BaSrSbCl (#123), in the BaSrAsCl lattice by PET-OMat-S (machine-learned potential) → elastic stiffness constant C44 7.84 GPa, Poisson's ratio (Voigt–Reuss–Hill average) 0.307
B2 ScAg (Pm-3m) by PBEsol → elastic stiffness constant C44 49.10 GPa, Poisson's ratio (Voigt–Reuss–Hill average) 0.333, vL (polycrystal) 4.593 km s⁻¹, polycrystalline shear wave velocity 2.298 km s⁻¹, Debye temperature (elastic) 285.9 K
TaSiC₂ (#156) by PET-OMat-S (machine-learned potential) → elastic stiffness constant C44 45.21 GPa
In2GaSbAs2 (P3m1) by PET-MAD-S 1.6 (machine-learned potential) → elastic stiffness constant C44 22.68 GPa, Poisson's ratio (Voigt–Reuss–Hill average) 0.291, empirically predicted hardness HV 3.809 GPa, vL (polycrystal) 3.936 km s⁻¹, polycrystalline shear wave velocity 2.137 km s⁻¹, Debye temperature (elastic) 232.1 K
ErCoAuB₂ (#119) by MACE-MPA-0 (machine-learned potential) → elastic stiffness constant C44 69.36 GPa, Poisson's ratio (Voigt–Reuss–Hill average) 0.296, vL (polycrystal) 4.765 km s⁻¹, polycrystalline shear wave velocity 2.564 km s⁻¹, Debye temperature (elastic) 366.6 K
CaCuNiP2 (I-4m2) by MACE-MPA-0 (machine-learned potential) → elastic stiffness constant C44 53.47 GPa
Co₂NiCu₃ (#164) by MACE-MPA-0 (machine-learned potential) → elastic stiffness constant C44 50.20 GPa, Poisson's ratio (Voigt–Reuss–Hill average) 0.317, vL (polycrystal) 5.224 km s⁻¹, polycrystalline shear wave velocity 2.705 km s⁻¹, Debye temperature (elastic) 400.7 K
Zr₂SSe₃ (#156) by MACE-MPA-0+D3(BJ) (machine-learned potential) → elastic stiffness constant C44 8.81 GPa